{"compound": "(111)-oriented Ni surface", "space_group": "Fm-3m", "system": "18.0 Å film", "method": "r²SCAN", "density of states within about 0.2 eV of the Fermi level [states/eV per atom]": 1.168, "spin polarisation near the Fermi level [%]": -75.21, "largest spin moment on one atom [μB]": 0.786}